Simulation summary

1. amorphous gallium-zinc oxide (1:5 Ga:Zn), Zn atom (bonded to 4 O; 2.60 Å from the defect) at interstitial H (charge +1; as a hydroxyl; nearest metals Zn at 2.4 Å, Ga at 2.5 Å, Zn at 2.6 Å, Zn at 2.6 Å and Zn at 2.8 Å): DFT-r2SCAN (remark: such values missed their lab check; a learned potential made the glass; includes a lasting rearrangement of the glass) quadrupole coupling C_Q of ⁶⁷Zn 36.3 MHz, field-gradient asymmetry η 0.66
2. amorphous gallium-zinc oxide (1:2 Ga:Zn), Zn atom (neighbours O at 1.99, 2.02 and 2.04 Å; H at 1.58 Å; nearest metal Zn at 2.80 Å; 1.58 Å from the defect) at interstitial H (charge -1; as H on metal; nearest metals Zn at 1.6 Å, Zn at 1.8 Å, Ga at 3.2 Å, Ga at 3.4 Å and Zn at 3.5 Å): LAK on r2SCAN geometries (remark: such values missed their lab check; a learned potential made the glass; usually not the lowest form at this charge; includes a lasting rearrangement of the glass) quadrupole coupling C_Q of ⁶⁷Zn 29.6 MHz, field-gradient asymmetry η 0.65
3. amorphous indium-zinc oxide (2:1 In:Zn), Zn atom (bonded to 4 O; 3.76 Å from the defect) at an O vacancy with one H 2.5 Å away (charge -1; as H on metal; the missing O was bonded to 4 In; the metals nearest to the vacant site are In at 1.6 Å, In at 1.9 Å, In at 2.4 Å, In at 2.6 Å and Zn at 3.6 Å): LAK on r2SCAN geometries (remark: such values missed their lab check; a learned potential made the glass; it may ionize in a larger cell; metals trap two of the electrons, and in HSE06 such forms are almost never as stable as charge +1) quadrupole coupling C_Q of ⁶⁷Zn 24.9 MHz
4. amorphous gallium-zinc oxide (1:1 Ga:Zn), Zn atom (bonded to 4 O at 1.92 to 2.22 Å) (the higher in coupling of 2 such), defect-free, melt-quenched sample 5: DFT-r2SCAN (remark: such values missed their lab check; a learned potential made the glass) quadrupole coupling C_Q of ⁶⁷Zn 29.4 MHz, field-gradient asymmetry η 0.28
5. amorphous indium-zinc oxide (1:5 In:Zn), Zn atom (bonded to 3 O; to 4 O without the defect; 2.61 Å from the defect) at an O vacancy with one H 2.6 Å away (charge +1; as H on metal; the missing O was bonded to 1 In and 3 Zn; the metals nearest to the vacant site are Zn at 2.4 Å, Zn at 2.6 Å, Zn at 2.7 Å, In at 2.9 Å and Zn at 3.1 Å): DFT-r2SCAN (remark: such values missed their lab check; a learned potential made the glass; includes a lasting rearrangement of the glass) quadrupole coupling C_Q of ⁶⁷Zn 55.8 MHz, field-gradient asymmetry η 0.13
6. amorphous indium-zinc oxide (1:3 In:Zn), Zn atom (bonded to 4 O; 3.93 Å from the defect) at an O vacancy holding two H (charge +2; as one H on metal and a hydroxyl; the missing O was bonded to 1 In and 3 Zn; nearest metals In at 1.9 Å, Zn at 2.2 Å, Zn at 2.2 Å, Zn at 2.3 Å and In at 3.3 Å): LAK on r2SCAN geometries (remark: such values missed their lab check; a learned potential made the glass) quadrupole coupling C_Q of ⁶⁷Zn 16.5 MHz
7. a-InGaZnO4 at a low density of 5.53 g/cm³, Zn atom (bonded to 4 O; 3.29 Å from the defect) at an O vacancy with one H 2.7 Å away (charge -1; as H on metal; the missing O was bonded to 1 Ga and 2 Zn; the metals nearest to the vacant site are Ga at 1.4 Å, Zn at 1.8 Å, Ga at 2.9 Å, Zn at 3.4 Å and Ga at 3.7 Å): LAK on r2SCAN geometries (remark: such values missed their lab check; a learned potential made the glass; metals trap two of the electrons, and in HSE06 such forms are almost never as stable as charge +1) quadrupole coupling C_Q of ⁶⁷Zn 29.4 MHz